Fm-3m Ag(110) on F-43m AlAs(110) by r2SCAN+rVV10 (remark: this method failed a lab check: work of separation) → W_sep 1.21 J/m^2
P21/c La2Si2O7(011) on F-43m SiGe(110) by r2SCAN+rVV10 → W_sep 0.77 J/m^2, minimum interfacial distance 1.70 Å, interface dipole potential -2.27 eV
tetragonal CuGaS2 (110) grown on cubic BaS (100) by r2SCAN+rVV10 → W_sep 0.56 J/m^2, minimum interfacial distance 2.29 Å, interface dipole potential 1.98 eV
F-43m TbNiSb(110) on Imma Zn2SnO4(100) [spinel (110)] by r2SCAN+rVV10 → W_sep 2.09 J/m^2, minimum interfacial distance 2.22 Å, interface dipole potential -0.75 eV
Pm-3n V3Si(100) on P63/mmc V2AlC(0001) by r2SCAN+rVV10 → W_sep 4.86 J/m^2, minimum interfacial distance 2.40 Å, contact potential -0.54 eV
NiAl (110) deposited on B-ended NbB2 (0001) (aluminium diboride structure) by r2SCAN+rVV10 → W_sep 3.35 J/m^2, adhesion work (no more than twice the surface energy of the metal) 3.35 J/m^2, contact angle (CA) 47 deg, interfacial distance 1.76 Å
rhombohedral BaGeF6 (10-10) grown on cubic Lu2Ti2O7 (100) by r2SCAN+rVV10 → W_sep 1.01 J/m^2, minimum interfacial distance 2.37 Å, interface dipole potential 0.46 eV
orthorhombic Co2Si (100) grown on orthorhombic AuSn4 (001) by r2SCAN+rVV10 → W_sep 2.86 J/m^2, minimum interfacial distance 2.46 Å, contact potential -0.27 eV